Computed values

β-Si₃N₄(0001) functionalized with NH₂ at 6.0/nm² and NH at 6.0/nm², band of the Si-N stretch of NH bonded to Hf and Si (mixed with the motion of the slab's own bonds; one mode per cell) at the reacting site after the step N-H* + Hf(MeCp)2Me(OMe) → N-Hf(MeCp)2(OMe)* + CH4, cell area 1.5 nm² by r2SCAN+rVV10 (remark: not checked against measurements; the product may have lower forms) -> out-of-plane IR intensity per cell 120 km/mol
α-cristobalite SiO2(101) with 4.9 NH2 per nm², band of the wag of NH2 bonded to Si (mixed with the Si-N stretch of NH2 bonded to Si; 2 modes per cell) at the reacting site after the step N-H* + HfCl4 → N-HfCl3* + HCl, 1.6 nm² cell by DFT-PBEsol (remark: not checked against measurements; one of several forms of this termination; the product may have lower forms; less sure, as it couples to atoms that were held; rough, from few k-points) -> IR intensity per cell summed over both in-plane directions 850 km/mol
hydroxylated MgO(111), with 13.1 bridging OH per nm², band of the symmetric Mo-O stretch of O bonded to Mo (one mode per cell) at the reacting site after the step O-H* + MoO2Cl2 → O-MoO2Cl* + HCl, cell area 0.9 nm² by r2SCAN+rVV10 (remark: not checked against measurements; the product may have lower forms) -> out-of-plane IR intensity per cell 20 km/mol
hydroxyl-terminated monoclinic HfO₂(1̄11) with 2.3 terminal and 2.3 bridged OH per nm², band of the O-H stretch of hydrogen-bonded OH bonded to two Hf (the 2nd highest in wavenumber of 3 such; one mode per cell) at the reacting site after the step (O)2HfCl2* + H2O → (O)2HfCl(OH)* + HCl (earlier: HfCl4 binds at O-H and loses Cl as HCl, then the grafted group loses Cl as HCl to another O-H), cell area 1.3 nm² by rev-vdW-DF2 (remark: not checked against measurements; the product may have lower forms) -> out-of-plane IR intensity per cell 26 km/mol
OH/H-terminated Si(100)-(2×1) (one of each per dimer, all OH on the same side of the dimer row), band of the bend of SiH bonded to three Si (4 modes per cell) at the reacting site before the step O-H* + MoO2Cl2 → O-MoO2Cl* + HCl, cell area 1.2 nm² by r2SCAN+rVV10 (remark: not checked against measurements; this method's intensities are noisy on Si and Ge, and weak ones by twofold or more) -> out-of-plane IR intensity per cell 0.6 km/mol
GaN(0001) with three OH and one H₂O per four surface Ga atoms (one adsorbate on each), band of the O-H stretch of hydrogen-bonded OH2 bonded to Ga (the 4th highest in wavenumber of 5 such; 2 modes per cell), cell area 1.0 nm² by DFT-PBEsol (remark: not checked against measurements; the slab has an unscreened polarization field) -> out-of-plane IR intensity per cell 1.8 km/mol
hydroxylated α-Al2O3(0001), with 15.3 bridging OH per nm², band of the Al-O stretch of OH bonded to two Al (2 modes per cell) at the reacting site before the step O-H* + O-MoF5* → (O)2MoF4* + HF (earlier: MoF6 binds at O-H and loses F as HF), 1.4 nm² cell by DFT-PBEsol (remark: not checked against measurements; less sure, as it couples to atoms that were held) -> out-of-plane IR intensity per cell 31 km/mol
OH/H-terminated Ge(100)-(2×1) (one of each per dimer, all OH on the same side of the dimer row), band of the Ge-H stretch of GeH bonded to three Ge (one mode per cell) at the reacting site after the step O-H* + Hf(NMe2)4 → O-Hf(NMe2)3* + HNMe2, cell area 1.3 nm² by rev-vdW-DF2 (remark: not checked against measurements; the product may have lower forms) -> out-of-plane IR intensity per cell 12 km/mol
pristine Ru(0001), band of the rock of CH2 bonded to C and three Ru (one mode per cell) at the reacting site before the step Et* + H* → C2H6 (earlier: C2H6 dissociates at a bond to H), cell area 1.0 nm² by DFT-PBEsol (remark: not checked against measurements) -> out-of-plane IR intensity per cell 0.3 km/mol